{"compound": "IrNi5Zn4 (110)", "space_group": "P4/mmm", "system": "thickness t = 7.4 Å", "method": "PBEsol", "theoretical energy band gap [eV]": 0.00}